{"formula": "the gas-phase silylation NbH3Cp2 + Si2H6 → NbH2(SiH3)Cp2 + SiH4", "xc": "transition-state theory with Eckart tunneling on r2SCAN-D4//ωB97X-D3(BJ)", "remark": "not checked against measurements", "log10 of the bimolecular rate constant in cm³/(molecule·s) at 100 °C (high-pressure limit)": -40.4, "log10 of the bimolecular rate constant in cm³/(molecule·s) at 200 °C (high-pressure limit)": -34.9, "log10 of the bimolecular rate constant in cm³/(molecule·s) at 300 °C (high-pressure limit)": -31.4, "log10 of the bimolecular rate constant in cm³/(molecule·s) at 400 °C (high-pressure limit)": -28.8}
{"formula": "Q³ α-cristobalite SiO2(101) surface (4.9 SiOH nm⁻²)", "case": "band of the rock of CH3 bonded to Si (mixed with the antisymmetric Si-C stretch of CH3 bonded to Si; the 2nd highest in wavenumber of 3 such; 2 modes per cell) at the reacting site before the step O-SiMe3* + SiCl4 → O-SiCl3* + SiMe3Cl (earlier: SiMe3(NMe2) binds at O-H and loses NMe2 as HNMe2), in-plane cell area of 1.6 nm²", "xc": "PBEsol", "remark": "such values missed their lab check in r2SCAN+rVV10", "intensity-weighted band center in the harmonic approximation [cm-1]": 740}
{"formula": "amorphous Ga-Zn oxide (Ga:Zn = 1:5)", "case": "O atom (of a hydroxyl; neighbours Ga at 1.90 Å (which has 4 O), Zn at 2.19 Å (4 O), Zn at 2.41 Å (4 O); H at 0.991 Å; 0.99 Å from the defect) at interstitial H (charge +1; as a hydroxyl; nearest metals Zn at 2.4 Å, Ga at 2.5 Å, Zn at 2.6 Å, Zn at 2.6 Å and Zn at 2.8 Å)", "xc": "HSE06 ΔSCF on r2SCAN geometries", "remark": "a learned potential made the glass; includes a lasting rearrangement of the glass; without the cell's charged background, about 0.2 eV higher per unit of positive charge", "ΔE_B(O 1s) with respect to the pristine-film O average [eV]": 1.86}
{"formula": "supported Mg_2 cluster on bare m-HfO2(-111)", "case": "most favorable adsorption geometry found, cluster unreacted with the surface", "xc": "r2SCAN+rVV10", "remark": "this method missed its lab check", "excess energy per atom relative to the bulk metal [eV]": 0.75, "per-atom atomisation energy of the adsorbed cluster into gas-phase atoms, leaving the clean slab [eV]": 1.06}
{"formula": "perovskite CaTiO3 with 1 In for Ti and 1 Nb for Ti in 8 formula units", "case": "lowest arrangement found, stress-free, space group P1, pseudocubic axes a ≤ b ≤ c, single domain at 0 K and fixed strain", "xc": "PBEsol", "remark": "the same calculation in r2SCAN+rVV10 missed its lab check; the cell is polar, so this may be a frozen ferroelectric's response; r2SCAN+rVV10 overestimates undoped CaTiO3's permittivity", "effective dielectric constant along the a axis over a ±1 MV/cm field range": 163, "induced polarization along the a axis at 1 MV/cm for the stiffer field polarity [μC/cm²]": 10.53, "ESD at 1 MV/cm along a (stiffer bias polarity) [J/cm³]": 4.42, "field-induced polarization along a at 1 MV/cm (softer sense) [μC/cm²]": 18.20, "stored energy density at 1 MV/cm along a (softer field polarity) [J/cm³]": 6.48}
{"formula": "alpha-gallium mononitride", "case": "boron substitutional on gallium adjacent to a native nitrogen interstitial, q = +3", "xc": "r2SCAN", "remark": "such values missed their lab check", "initial-state N 1s core-level binding energy shift relative to the pristine crystal for an atom 0.7 Å from the defect center [eV]": 6.11, "mean N 1s BE shift vs. defect-free bulk in the initial-state approximation (2 atoms 1.8 Å from the defect centre, lower-valued of 2 groups at this distance) [eV]": 1.67, "average initial-state N 1s core-level shift (CLS, binding-energy scale) from pristine bulk for 2 atoms in the shell 1.8 Å from the defect center, higher in value of the shell's 2 environments [eV]": 3.30, "initial-state N 1s core-level binding energy shift relative to the pristine crystal for an atom 3.3 Å from the defect center [eV]": 1.24}
{"formula": "the gas-phase dissociative electron attachment e⁻ + ScCl3(AsH3) → ScCl2(AsH3)⁻ (as loosely held pieces) + Cl", "xc": "r2SCAN-D4//ωB97X-D3(BJ)", "remark": "not checked against measurements; another form is lower in this method", "thermochemical threshold at 0 K [eV]": 4.49}
{"formula": "Al(C2H5)3* → Al(C2H5)2* + C2H5* over Al3Sc(111) terminated by Al and Sc, Cl precoverage 6.9 nm⁻²", "case": "in-plane cell area 1.16 nm²", "xc": "RPBE//rev-vdW-DF2", "remark": "the layer rearranges into a higher form than its reference, and a lower one may exist; any barrier to entering the layer is left out", "energy of the activated complex relative to the reactant in the gas phase [eV]": 1.84}
{"formula": "Ir(001)/P4mm-PbZr0.5Ti0.5O3(001)/Ir(001) junction in short circuit", "case": "16 cation planes thick, ending in (Zr,Ti)O2 below and PbO above, ordered alloy, fcc Ir strained to fit the film, abrupt single-domain model, polarized toward the top interface", "xc": "HSE06 band edges on the r2SCAN+rVV10 line-up", "remark": "this method missed its lab check", "electron Schottky barrier height with polarization pointing away from the interface [eV]": 1.50, "n-type Schottky barrier with polarisation pointing towards the interface [eV]": 1.72, "p-type Schottky barrier with polarisation pointing away from the interface [eV]": 2.03, "hole barrier height for polarization directed toward the interface [eV]": 1.81}
{"formula": "amorphous In-Zn mixed oxide with a molar In-to-Zn ratio of 5:1", "case": "O atom (neighbours In at 2.11 Å (which has 5 O), In at 2.16 Å (6 O), In at 2.31 Å (6 O), In at 2.36 Å (6 O)), quenched structure 3, no defects, broadening of 1 eV, energy axis shifted so the ZnO peak matches experiment", "xc": "r2SCAN with half a core hole", "remark": "such values missed their lab check; a learned potential made the glass", "X-ray absorption onset E_onset at the O K edge (0.25 Mb criterion) [eV]": 531.24, "E_centroid (O K-edge XAS, 528–548 eV) [eV]": 538.11, "photon energy of the 1st of 2 absorption maxima at the oxygen K edge [eV]": 533.8, "O K-edge absorption peak energy (2nd of 2 peaks) [eV]": 538.4}
{"formula": "bare Rh(111)", "case": "ordered monolayer of the carboxylic acid C7HF5O2 (R-COOH → RCOO* + ½ H2, R = pentafluorophenyl), 3.22 molecules per nm², 2 per cell", "xc": "optB88-vdW on rev-vdW-DF2 geometries", "remark": "this kind of calculation missed its lab check; such changes were mostly too negative; noisy by about 0.05 eV", "ΔΦ [eV]": 0.04}
{"formula": "CdI2-type hafnium(IV) sulfide", "case": "molybdenum substitutional on hafnium, μ_i = μ_i(pure element) for every species", "xc": "HSE06", "remark": "a hybrid suits this metal reservoir poorly; not checked against measurements", "defect formation enthalpy with the Fermi energy at midgap [eV]": 3.68, "most stable charge state with the Fermi level at midgap [e]": -1, "formation energy at the VBM for charge state +1 [eV]": 3.67, "formation energy at the VBM for charge state 0 [eV]": 3.94}